ordered In0.5Ga0.5Te (#123)
functional: DFT (PBEsol)
electron-phonon resistivity at 300 K: 24.5 μΩ-cm